Computed values

1. orthorhombic FeRuP2 (space group #26), Co dopant on a Fe site, 1 of 8 replaced: DFT (r2SCAN) (remark: doubtful) D(E) averaged from about 0.4 eV below to about 0.4 eV above E_F 0.363 states/eV per atom, spin polarisation near the Fermi level -6.29 %, M_tot per cell 0.103 μB, maximum local spin moment 0.666 μB